Formula, Method, Remark, ΔE_diss(0 K) [eV]
gas-phase dissociation SiMeI → SiI + CH3, PBE0-D3(BJ)//ωB97X-D3(BJ), not checked against measurements, 2.94
the gas-phase dissociation SiF(OMe)2 → SiF(OMe) + OCH3, B2GP-PLYP-D3(BJ)//ωB97X-D3(BJ), not checked against measurements, 2.85
dissociation of gaseous CrO₂(OH) into CrO₂ and OH, ωB97M-V//ωB97X-D3(BJ), "not checked against measurements; unsure, as CCSD(T) disagrees; the double hybrid and the other functionals disagree", 3.85
dissociation of gaseous Ga(CF₃)₂ into Ga(CF₃) and CF₃, PBE0-D3(BJ)//ωB97X-D3(BJ), not checked against measurements, 1.12